{"compound": "In5Bi2Te", "space_group": "Fmm2", "system": "neutral Bi vacancy, 32-atom cell, from the pure elements", "method": "BEEF-vdW", "remark": "doubtful: it includes the strain energy of another functional's geometry", "defect formation energy [eV]": 0.28}
{"compound": "Hg₆MgTe₇", "space_group": "Cm", "system": "neutral Te interstitial, 42-atom cell, chemical potentials of the pure elements", "method": "MACE-MPA-0 (machine-learned potential)", "defect formation energy [eV]": 1.22}
{"compound": "cubic VCsF₃", "system": "neutral H interstitial, 30-atom cell, chemical potentials of the pure elements", "method": "r2SCAN+rVV10", "defect formation energy [eV]": 2.17}
{"compound": "BiSbSe3", "space_group": "Pmn21", "system": "neutral O interstitial, 40-atom cell, from the pure elements", "method": "TPSS", "remark": "doubtful: it includes the strain energy of another functional's geometry", "defect formation energy [eV]": -0.56}
{"compound": "hexagonal MnFeP", "space_group": "P-62m", "system": "neutral P-on-Fe antisite, 27-atom cell, from the pure elements", "method": "vdW-DF-C09", "remark": "doubtful: it includes the strain energy of another functional's geometry", "defect formation energy [eV]": 2.82}
{"compound": "Pt₂SnS₂Se₄", "space_group": "C2/m", "system": "neutral Pt-on-Se antisite (next to 3 Pt), 27-atom cell, chemical potentials of the pure elements", "method": "vdW-DF-cx", "remark": "doubtful: it includes the strain energy of another functional's geometry", "defect formation energy [eV]": 1.82}
{"compound": "Pt₃RhSr₂Si₄", "space_group": "P4̄m2", "system": "neutral Rh interstitial, 30-atom cell, chemical potentials of the pure elements", "method": "PBEsol", "defect formation energy [eV]": 2.11}
{"compound": "Ta₂Be₁₇", "space_group": "R3̄m", "system": "neutral Ta-site vacancy, 38-atom cell, Be-rich growth conditions", "method": "PET-OMat-S (machine-learned potential)", "defect formation energy [eV]": 1.47}
{"compound": "TaFeB4", "space_group": "P6/mmm", "system": "neutral Ta vacancy, 24-atom cell, from the pure elements", "method": "PET-OMat-S (machine-learned potential)", "defect formation energy [eV]": 2.64}
{"compound": "Zr₂Hf₃CN₄", "space_group": "R3m", "system": "neutral N-site vacancy (site 2 of 4), 30-atom cell, chemical potentials of the pure elements", "method": "r2SCAN+D3(BJ)-ATM", "defect formation energy [eV]": 3.62}
{"compound": "Al₂Cu₃Ag", "space_group": "P3m1", "system": "neutral Cu-site vacancy (site 3 of 3), 54-atom cell, chemical potentials of the pure elements", "method": "r2SCAN+SOC", "remark": "doubtful: it includes the strain energy of another functional's geometry", "defect formation energy [eV]": 0.86}
{"compound": "ordered YGa₁.₅Al₁.₅", "space_group": "R3̄m", "system": "neutral Al-on-Ga antisite, 32-atom cell, chemical potentials of the pure elements", "method": "PET-OMAD-S (machine-learned potential)", "defect formation energy [eV]": 0.15}
{"compound": "Ti4CO5", "space_group": "P-1", "system": "neutral O vacancy (site 1 of 3), 30-atom cell, from the pure elements", "method": "HSE06", "remark": "doubtful: it includes the strain energy of another functional's geometry", "defect formation energy [eV]": 5.16}
{"compound": "Al₆Cu₃Ru", "space_group": "P3m1", "system": "neutral Cu interstitial, 40-atom cell, chemical potentials of the pure elements", "method": "PET-OMAD-S (machine-learned potential)", "defect formation energy [eV]": -0.38}
{"compound": "IrTiO₄", "space_group": "Pmn2₁", "system": "neutral Ti-on-Ir antisite, 48-atom cell, chemical potentials of the pure elements", "method": "HSE06", "remark": "doubtful: it includes the strain energy of another functional's geometry", "defect formation energy [eV]": -7.29}
{"compound": "Al₃RhMg₂", "space_group": "P6₃/mmc", "system": "neutral Mg-site vacancy, 36-atom cell, chemical potentials of the pure elements", "method": "PBEsol", "defect formation energy [eV]": 1.77}
{"compound": "Zr₂PbBaO₆", "space_group": "Cm", "system": "neutral O-site vacancy (site 3 of 4), 30-atom cell, chemical potentials of the pure elements", "method": "MACE-MPA-0 (machine-learned potential)", "defect formation energy [eV]": 5.00}
{"compound": "Sc₈P₃S₄", "space_group": "C2/m", "system": "neutral S-site vacancy (site 2 of 3), 30-atom cell, chemical potentials of the pure elements", "method": "LDA", "remark": "doubtful: it includes the strain energy of another functional's geometry", "defect formation energy [eV]": 5.44}
{"compound": "CoHf₃", "space_group": "Cmcm", "system": "neutral Hf-site vacancy (14-fold site), 24-atom cell, Co-rich growth conditions", "method": "SOGGA", "remark": "doubtful: it includes the strain energy of another functional's geometry", "defect formation energy [eV]": 2.98}
{"compound": "Rb2PdSSe", "space_group": "Imm2", "system": "neutral Pd vacancy, 35-atom cell, from the pure elements", "method": "r2SCAN", "defect formation energy [eV]": 2.63}
{"compound": "La₂PTe", "space_group": "R3̄m", "system": "neutral H interstitial, 28-atom cell, chemical potentials of the pure elements", "method": "r2SCAN+SOC", "remark": "doubtful: it includes the strain energy of another functional's geometry", "defect formation energy [eV]": -0.16}
{"compound": "SnIrMnTi", "space_group": "F4̄3m", "system": "neutral Ir-on-Sn antisite, 32-atom cell, chemical potentials of the pure elements", "method": "LDA", "remark": "doubtful: it includes the strain energy of another functional's geometry", "defect formation energy [eV]": 1.69}
{"compound": "VTaO4", "space_group": "P2/c", "system": "neutral O vacancy (next to 1 Ta and 2 V), 24-atom cell, from the pure elements", "method": "r2SCAN", "defect formation energy [eV]": 6.38}
{"compound": "PdSi2P3", "space_group": "Imm2", "system": "neutral Si interstitial, 30-atom cell, from the pure elements", "method": "r2SCAN", "defect formation energy [eV]": 2.71}
{"compound": "Pb₂ZnCdCs₄", "space_group": "C2/m", "system": "neutral Cd-site vacancy, 32-atom cell, chemical potentials of the pure elements", "method": "r2SCAN", "defect formation energy [eV]": 1.12}
{"compound": "Co₇Zr₄Ge₆", "space_group": "Im3̄m", "system": "neutral Ge-on-Co antisite (6-fold site), 34-atom cell, chemical potentials of the pure elements", "method": "MACE-MPA-0 (machine-learned potential)", "defect formation energy [eV]": 2.55}
{"compound": "FeCsCl₄", "space_group": "Pnma", "system": "neutral Fe-site vacancy, 24-atom cell, chemical potentials of the pure elements", "method": "PET-OMat-S (machine-learned potential)", "defect formation energy [eV]": 4.52}
{"compound": "Co₂HfP₂", "space_group": "P3̄m1", "system": "neutral N interstitial, 30-atom cell, chemical potentials of the pure elements", "method": "HSE06", "remark": "doubtful: it includes the strain energy of another functional's geometry", "defect formation energy [eV]": 1.16}
{"compound": "AlOsMoLi", "space_group": "F4̄3m", "system": "neutral Al-on-Li antisite, 32-atom cell, chemical potentials of the pure elements", "method": "PBEsol", "defect formation energy [eV]": 0.11}
{"compound": "Bi₃In₃Zr₁₀", "space_group": "P6̄2m", "system": "neutral Zr-on-Bi antisite, 32-atom cell, chemical potentials of the pure elements", "method": "PBEsol", "defect formation energy [eV]": 1.63}
{"compound": "HfTeSe₄", "space_group": "C2/m", "system": "neutral Se-site vacancy (next to 2 Hf and 1 Te), 36-atom cell, chemical potentials of the pure elements", "method": "r2SCAN+rVV10+SOC", "remark": "doubtful: it includes the strain energy of another functional's geometry", "defect formation energy [eV]": 1.79}
{"compound": "SnZnSc₂N₄", "space_group": "Pm", "system": "neutral Sn-on-Sc antisite (site 2 of 2), 32-atom cell, chemical potentials of the pure elements", "method": "PET-OMat-S (machine-learned potential)", "defect formation energy [eV]": 3.92}